TASK predicts that MgNb<sub>2</sub>S<sub>4</sub> (magnesium niobium sulfide) [No. 58] has a computed band gap E<sub>g</sub> of 0.89 eV.
r²SCAN+rVV10 predicts that GeSnSr<sub>2</sub>Zn<sub>2</sub> [No. 187] has a computed band gap E<sub>g</sub> of 0.00 eV.
mBEEF predicts that a (110) film of ZrO2 (about 7 Å thick) has a computed band gap E<sub>g</sub> of 4.10 eV.
hybrid DFT (HSE06) gives Ti<sub>2</sub>Ta<sub>2</sub>Ru<sub>3</sub>Cu intermetallic [No. 160] a computed band gap E<sub>g</sub> of 0.00 eV.